Simulation summary

SrMo2Ge2C in P4/mmm; MACE-MPA-0 (machine-learned potential); maximum zone-centre vibrational frequency of the computational cell 565.3 1/cm